Task: estimate the r2SCAN+rVV10 result for cubic BeHg3Te4 (P-43m, No. 215) (temperature: 300 K).
Answer: cubic forces at classical thermal displacements percent of harmonic 24, four phonon percent of heat carrying phonons scattering 34 and tunnelling percent of conductivity 16

Q: What does HSE06 with spin–orbit coupling give for n-type carriers in monoclinic BiS2 (C2/m, No. 12)?
A: The highest power factor over relaxation time (300 K) is 12 ×10¹⁰ W/(m K² s), the highest power factor over relaxation time (600 K) is 25 ×10¹⁰ W/(m K² s) and the highest power factor over relaxation time (900 K) is 36 ×10¹⁰ W/(m K² s).

Q: What does r2SCAN with spin–orbit coupling give for monoclinic CuNb3O8 (P2_1/c, No. 14) (remark: The undoped crystal's own electrons and holes change the coefficient by 10 μV/K or more up to 10¹⁹ per cm³ at 600 K and up to 10²⁰ at 900 K, and the second set's often at heavier doping and lower temperature too. Those values, of which some even have their sign reversed, hang on the gap, and on giving electrons and holes the same relaxation time. r2SCAN usually makes a gap too narrow. HSE06 gives these bands a gap of 1.76 eV; The holes are so heavy that they may hop rather than move in bands, which the calculation assumes)?
A: The undoped Seebeck coefficient (600 K) is -209 μV/K and the undoped Seebeck coefficient (900 K) is -189 μV/K.

Task: estimate the r²SCAN result for monoclinic O6ScSr2Ta (P2_1/c, No. 14).
Answer: mean phonon frequency (Sr) 128 cm-1, mean phonon frequency (Sc) 301 cm-1, mean phonon frequency (Ta) 183 cm-1 and mean phonon frequency (O) 401 cm-1